Task: estimate the r2SCAN result for a Zn atom (bonded to 4 O; 3.25 Å from the defect) at an O vacancy holding one H (charge +1; as H on metal; the missing O was bonded to 1 Ga and 3 Zn; nearest metals Zn at 1.7 Å, Zn at 1.9 Å, Zn at 2.2 Å, Ga at 2.9 Å and Zn at 2.9 Å) in amorphous In-Ga-Zn-O (In:Ga:Zn = 1:3:6) (remark: not checked against measurements; a learned potential made the glass; without the cell's charged background, about 0.2 eV higher per unit of positive charge; with the core hole its sign may differ).
Answer: initial-state Zn 1s binding-energy shift (relative to its element's mean in the defect-free film) 0.50 eV and initial-state Zn 1s binding-energy shift (relative to the same atom without the defect) 0.38 eV

Task: estimate the r2SCAN result for a Zn atom (bonded to 4 O and 1 H; to 4 O without the defect; 2.02 Å from the defect) at interstitial H (charge -1; as H on metal; nearest metals In at 1.8 Å, Zn at 2.0 Å, In at 2.2 Å, In at 2.7 Å and Zn at 2.8 Å) in amorphous InGaZnO4 (remark: not checked against measurements; a learned potential made the glass; usually not the lowest form at this charge; without the cell's charged background, about 0.2 eV higher per unit of positive charge; with the core hole its sign may differ).
Answer: initial-state Zn 1s binding-energy shift (relative to its element's mean in the defect-free film) -0.17 eV and initial-state Zn 1s binding-energy shift (relative to the same atom without the defect) -0.13 eV

Q: What does r2SCAN give for a Zn atom (bonded to 4 O; 3.00 Å from the defect) at interstitial H (charge -1; as H on metal; nearest metals Zn at 1.6 Å, Zn at 2.7 Å, Zn at 2.8 Å, Zn at 3.0 Å and Zn at 3.2 Å) in amorphous gallium-zinc oxide (1:5 Ga:Zn) (remark: not checked against measurements; a learned potential made the glass; usually not the lowest form at this charge; includes a lasting rearrangement of the glass; without the cell's charged background, about 0.2 eV higher per unit of positive charge; with the core hole its sign may differ)?
A: The initial-state Zn 1s binding-energy shift (relative to its element's mean in the defect-free film) is 0.14 eV and the initial-state Zn 1s binding-energy shift (relative to the same atom without the defect) is -0.07 eV.

Task: estimate the r2SCAN result for a Zn atom (bonded to 4 O; 3.47 Å from the defect) at interstitial H (charge +1; as a hydroxyl; nearest metals Zn at 2.3 Å, Zn at 2.4 Å, Zn at 2.4 Å, Zn at 2.6 Å and Zn at 2.7 Å) in amorphous In-Ga-Zn-O (In:Ga:Zn = 1:1:4) (remark: not checked against measurements; a learned potential made the glass; includes a lasting rearrangement of the glass; without the cell's charged background, about 0.2 eV higher per unit of positive charge; with the core hole its sign may differ).
Answer: initial-state Zn 1s binding-energy shift (relative to its element's mean in the defect-free film) -0.25 eV and initial-state Zn 1s binding-energy shift (relative to the same atom without the defect) 0.03 eV